Computed values

intermetallic LiCaHg in Pnma, #62
functional: r2SCAN
ratio of the second-greatest to the greatest of the three principal plasma energies: 0.91

intermetallic Na2Sr2Hg in P4/mmm, #123
functional: r2SCAN
ratio of the second-greatest to the greatest of the three principal plasma energies: 0.90